Simulation summary

crystal, system, theory, remark, result
interstitial H in amorphous In-Ga oxide (In:Ga = 3:1), 180-atom sample no. 4, DD-PBE0 + transition-state theory with r²SCAN prefactors, "a learned potential made the glass; the activation energy is too high, to judge by measurements; corrected for the glass's own relaxation", "Arrhenius pre-exponential of the diffusivity as log10(D_0 in cm²/s), q = +1, T = 100–400 °C -1.9"
vacant O site in amorphous In–Zn oxide (In:Zn = 1:2), 156-atom sample no. 7, HSE06 (relaxed in HSE06) + transition-state theory with r²SCAN prefactors, a learned potential made the glass; not checked against measurements, "Arrhenius pre-exponential of the diffusivity as log10(D_0 in cm²/s), q = +2, T = 100–400 °C -1.4"
interstitial H in amorphous In-Ga-Zn-O with an In:Ga:Zn atomic ratio of 5:1:3, 168-atom sample no. 5, HSE06 (relaxed in HSE06) + transition-state theory with r²SCAN prefactors, "a learned potential made the glass; the activation energy is too high, to judge by measurements; the highest saddle's energy is only estimated", "Arrhenius pre-exponential of the diffusivity as log10(D_0 in cm²/s), q = +1, T = 100–400 °C -0.1"
H at an interstitial site in amorphous In-Zn oxide (In:Zn = 2:1 at. ratio), 168-atom sample no. 7, HSE06 + transition-state theory with r²SCAN prefactors, "a learned potential made the glass; the activation energy is too high, to judge by measurements", "Arrhenius pre-exponential of the diffusivity as log10(D_0 in cm²/s), q = +1, T = 100–400 °C -1.6"
an O vacancy in amorphous Ga-Zn oxide (Ga:Zn = 1:2), 156-atom sample no. 7, HSE06 (relaxed in HSE06) + transition-state theory with r²SCAN prefactors, a learned potential made the glass; not checked against measurements; corrected for the glass's own relaxation, "Arrhenius pre-exponential of the diffusivity as log10(D_0 in cm²/s), q = +2, T = 100–400 °C -0.5"